Calculated properties

fluorite-type TiH$_2$, neutral C interstitial, supercell size: 48 atoms | DFT-r2SCAN | density of states within about 0.4 eV of the Fermi level 0.439 states/eV per atom
Pt2Ni5 in R-3m | DFT-PBEsol | density of states within about 0.4 eV of the Fermi level 1.468 states/eV per atom | spin polarisation near the Fermi level -61.58 % | largest spin moment on one atom 0.733 μB
VMo$_3$N$_4$ in P$\bar{3}$m1, biaxially strained by -1% in the (0001) plane | WC | density of states within about 0.4 eV of the Fermi level 0.408 states/eV per atom
Ti$_2$Ru$_3$Al$_3$ in P$\bar{4}$m2, Pt-for-Ru substitution (next to 4 Al, 4 Ru and 4 Ti), sublattice concentration 1/12 | DFT-PBEsol | density of states within about 0.4 eV of the Fermi level 0.634 states/eV per atom
LiIn$_2$ in P$\bar{3}$m1, Ga-for-Li substitution, 11.1% Ga doping | revPBE (remark: doubtful: the k-mesh, or the interpolation on it, may be too coarse) | density of states within about 0.4 eV of the Fermi level 0.434 states/eV per atom
AlCu in R$\bar{3}$m, neutral vacant Al site, supercell size: 32 atoms | DFT-PBEsol | density of states within about 0.4 eV of the Fermi level 0.354 states/eV per atom
PtMoSe$_3$Te in P3m1, Bi-for-Te substitution, sublattice concentration 1/4 | DFT (LDA) | density of states within about 0.4 eV of the Fermi level 0.526 states/eV per atom
TiTa$_2$Ge$_2$Si$_4$ in C2, neutral Ti on the Si site (next to 5 Si, 2 Ta and 3 Ti), supercell size: 27 atoms | DFT-PBE | density of states within about 0.4 eV of the Fermi level 0.364 states/eV per atom